Q: What does optB88-vdW on rev-vdW-DF2 geometries give for an ordered monolayer of the thiol C6H6S (R-SH → RS* + H*, R = phenyl, H* on a surface anion) on clean rutile SnO2 (110) surface (coverage 4.66 molecules nm⁻², 2 per surface cell) (remark: this kind of calculation missed its lab check; sensitive to the slab's thickness; such changes were mostly too negative; may be far off, as the layer closes the slab's gap)?
A: The Φ_coated − Φ_uncoated (step in E_vac at zero band bending) is -2.30 eV.